clean (1̄11)-oriented monoclinic ZrO₂ surface, O atom (in ClOS; bonded to S, and to Zr of the surface) of reacted SOCl2 (split into ClOS (on O and Zr) and Cl (on Zr)), coverage 0.75 per nm² by PBEsol ΔSCF on r2SCAN+rVV10 geometries (remark: not checked against measurements; other products may be lower) → core-level O 1s binding-energy shift (relative to O bonded to S in gaseous SOCl2) -1.62 eV
amorphous phase of In-Ga-Zn-O with 1:1:2 cation stoichiometry, O atom (neighbours Ga at 1.76 Å (which has 3 O), Zn at 1.97 Å (4 O), Zn at 2.02 Å (5 O); 2.72 Å from the defect) at an O vacancy holding one H (charge +1; as H on metal; the missing O was bonded to 2 Ga and 1 Zn; nearest metals Ga at 1.7 Å, Zn at 2.1 Å, Ga at 2.4 Å, Zn at 3.5 Å and Zn at 3.6 Å) by LAK ΔSCF on r2SCAN geometries (remark: not checked against measurements; a learned potential made the glass; without the cell's charged background, about 0.2 eV higher per unit of positive charge) → core-level O 1s binding-energy shift (relative to its element's mean in the defect-free film) 0.14 eV
amorphous gallium zinc oxide with an atomic Ga:Zn ratio of 2:1, O atom (of a hydroxyl; neighbours Ga at 1.89 Å (which has 5 O); H at 0.963 Å; 0.96 Å from the defect) at interstitial H (charge -1; as a hydroxyl; nearest metals Ga at 2.4 Å, Zn at 2.7 Å, Ga at 2.8 Å, Ga at 3.0 Å and Ga at 3.0 Å) by LAK ΔSCF on r2SCAN geometries (remark: a learned potential made the glass; metals trap two of the electrons; without the cell's charged background, about 0.2 eV higher per unit of positive charge) → core-level O 1s binding-energy shift (relative to its element's mean in the defect-free film) 0.37 eV
amorphous indium gallium oxide with an atomic In:Ga ratio of 2:1, O atom (neighbours Ga at 2.10 Å (which has 5 O), In at 2.13 Å (6 O), In at 2.15 Å (6 O), In at 2.22 Å (6 O)), defect-free, quenched sample 5 by r2SCAN ΔSCF (remark: not checked against measurements; a learned potential made the glass) → core-level O 1s binding-energy shift (relative to its element's mean in the defect-free film) -0.28 eV
amorphous InGaZnO₄ surface with OH at an areal density of 6.9 nm⁻², O atom (in C2H6GaO; bonded to H and Ga, and to Ga of the surface; donating an H bond to O) of the adsorbed product of the step O-GaEt2* + H2O → O-GaEt(OH)* + C2H6 (earlier: GaEt3 binds at O-H and loses Et as C2H6), coverage 0.86 per nm² by HSE06 ΔSCF on r2SCAN+rVV10 geometries (remark: not checked against measurements; one small patch, and a learned potential made the glass; the surface is metastable, as it has a lower form; the product may have lower forms) → core-level O 1s binding-energy shift (relative to O bonded to 2 H in gaseous H2O) -3.60 eV
monoclinic HfO2 (space group P21/c), Sc on Hf's site next to interstitial Li, charge 0, atom: O with 2 Hf at 2.05 to 2.12 Å, 1 Li at 2.09 Å and 1 Sc at 2.12 Å, 2.1 Å from the defect by PBEsol ΔSCF on r2SCAN geometries (remark: such values missed their lab check) → core-level O 1s binding-energy shift (relative to the same site in the perfect crystal) -0.22 eV, core-level O 1s binding-energy shift (relative to the mean over O's sites in the perfect crystal) -0.46 eV
am-Ga₂O₃, O atom (of a hydroxyl; neighbours Ga at 1.91 Å (which has 5 O), Ga at 1.98 Å (6 O); H at 0.968 Å; 0.97 Å from the defect) at interstitial H (charge -1; as a hydroxyl; nearest metals Ga at 2.4 Å, Ga at 2.6 Å, Ga at 2.8 Å, Ga at 2.8 Å and Ga at 2.9 Å) by r2SCAN ΔSCF (remark: a learned potential made the glass; metals trap two of the electrons; without the cell's charged background, about 0.2 eV higher per unit of positive charge) → core-level O 1s binding-energy shift (relative to its element's mean in the defect-free film) 1.25 eV
HfO₂ on (001)-oriented Si, O atom (bonded to 3 Hf at 2.02 to 2.07 Å; 3.2 Å from the defect's centre; 3.6 Å into the amorphous HfO2 from the interface) at a Si dangling bond (backed by two Si and one O) with added NH2 (charge 0; 0.4 Å into the amorphous HfO2 from the interface) in a stack by HSE06 ΔSCF (remark: atoms' shifts narrowly missed their lab check; one small model of the interface) → core-level O 1s binding-energy shift (relative to the same atom without the defect) -0.11 eV
ZrSiO4 (space group I41/amd), P on Si's site next to P on Si's site, charge 0, atom: O with 1 P at 1.55 Å and 2 Zr at 2.21 to 2.37 Å, 1.5 Å from the defect by HSE06 ΔSCF on r2SCAN geometries (remark: such values missed their lab check) → core-level O 1s binding-energy shift (relative to the perfect crystal) 1.17 eV
SiO₂ on (110)-oriented Si, O atom (bonded to 2 Si at 1.62 Å with an angle of 127°; 2.2 Å from the defect's centre; 5.3 Å into the amorphous SiO2 from the interface) at a Si dangling bond (backed by three O) with added Cl (charge 0; 4.6 Å into the amorphous SiO2 from the interface) in a stack by PBEsol ΔSCF on HSE06 geometries (remark: atoms' shifts narrowly missed their lab check; one small model of the interface) → core-level O 1s binding-energy shift (relative to the mean line inside the amorphous SiO2 without the defect) 0.00 eV, initial-state part of the O 1s shift (relative to the mean line inside the amorphous SiO2 without the defect) 0.07 eV, final-state (screening) part of the O 1s shift (relative to the mean line inside the amorphous SiO2 without the defect) -0.07 eV
amorphous phase of In-Ga-Zn-O with 1:3:2 cation stoichiometry, O atom (of a hydroxyl; neighbours Ga at 2.05 Å (which has 3 O), Zn at 2.11 Å (4 O), In at 2.34 Å (6 O); H at 0.983 Å; 0.98 Å from the defect) at interstitial H (charge -1; as a hydroxyl; nearest metals Ga at 2.3 Å, Zn at 2.4 Å, Zn at 2.7 Å, In at 2.8 Å and Ga at 2.8 Å) by r2SCAN ΔSCF (remark: a learned potential made the glass; metals trap two of the electrons, and in HSE06 such forms are almost never as stable as charge +1; includes a lasting rearrangement of the glass; without the cell's charged background, about 0.2 eV higher per unit of positive charge) → core-level O 1s binding-energy shift (relative to its element's mean in the defect-free film) 1.38 eV
gaseous formic acid (HCOOH), O atom (bonded to C), isolated molecule by all-electron r2SCAN ΔSCF on r2SCAN+rVV10 geometries → core-level O 1s binding-energy shift (relative to O bonded to 2 H in gaseous H2O) -1.05 eV
orthorhombic Hf₀.₅Zr₀.₅O₂ film between (001)-oriented tungsten electrodes, with 6.0 extra oxygen atoms per square nanometer, O atom (bonded to 1 W at 2.03 Å and 2 Zr at 2.12 to 2.15 Å; 3.1 Å from the defect's centre; 2.2 Å into the orthorhombic Hf0.5Zr0.5O2 from the electrode's outer plane that the polarization points towards) at N on O's site (in the electrode's outer plane that the polarization points towards) in a stack by r2SCAN ΔSCF (remark: atoms' shifts narrowly missed their lab check; one small model of the interface; the stack has a lower, rebuilt form; includes a wider rearrangement of the stack; atoms move off their sites) → core-level O 1s binding-energy shift (relative to the same atom without the defect) 0.70 eV
Hf₀.₅Zr₀.₅O₂/SiO₂ bilayer on (001) silicon, O atom (bonded to 2 Si at 1.67 Å with an angle of 164°; 2.7 Å from the defect's centre; 2.8 Å into the amorphous SiO2 from the Si/SiO2 interface at the channel's lower face) at interstitial H (charge +1; 2.8 Å into the amorphous SiO2 from the SiO2/Hf0.5Zr0.5O2 interface nearest the channel's lower face) in a stack by HSE06 ΔSCF (remark: atoms' shifts narrowly missed their lab check; one small model of the interface) → core-level O 1s binding-energy shift (relative to the mean line inside the amorphous SiO2 on the channel's upper face without the defect) 0.90 eV
hexagonal La₂O₃, F substitutional on O adjacent to a Ge substitutional on La, charge 0, on the O site with 4 La at 2.37 to 2.45 Å, atom: O with 1 Ge at 2.06 Å and 5 La at 2.63 to 2.90 Å, 2.1 Å from the defect by r2SCAN ΔSCF (remark: such values missed their lab check) → core-level O 1s binding-energy shift (relative to the same site in the perfect crystal) 0.62 eV, core-level O 1s binding-energy shift (relative to the mean over O's sites in the perfect crystal) 0.36 eV, initial-state part of the O 1s shift (relative to the same site in the perfect crystal) 0.58 eV, final-state (screening) part of the O 1s shift (relative to the same site in the perfect crystal) 0.04 eV
Al₂O₃/GaN(0001) interface, O atom (bonded to 3 Al at 1.73 to 1.86 Å; 2.4 Å from the defect's centre; 3.4 Å into the amorphous Al2O3 from the interface at the N face (000-1) of GaN) at interstitial H (charge -1; 5.2 Å into the amorphous Al2O3 from the interface at the Ga face (0001) of GaN) in a stack by r2SCAN ΔSCF on HSE06 geometries (remark: atoms' shifts narrowly missed their lab check; one small model of the interface; the glass has partly ordered; atoms move off their sites) → core-level O 1s binding-energy shift (relative to the same atom without the defect) -0.98 eV